When Rh substituting for Ir in Cs3IrO4 in I4/mmm (1 in 4) is calculated with r²SCAN (remark: doubtful), the substitution energy E_sub is 1.3 eV.
We ran r²SCAN on a neutral O self-interstitial (O_{i}) in M'-type LuTaO4 (24-atom cell) and found that its max. displacement of host atoms is 0.521 Å.
We ran r2SCAN+D3(BJ) on Cu2CdGeSTe3 in Cm (remark: doubtful: the gap is so narrow that the bands may be inverted) and found that its electron band mass is 0.21 m0.
We ran r²SCAN on a (010) thin film of Y2ScRh3 (about 14 Å thick ({110} on the underlying cubic axes)) and found that its computed bandgap energy is 0.0 eV.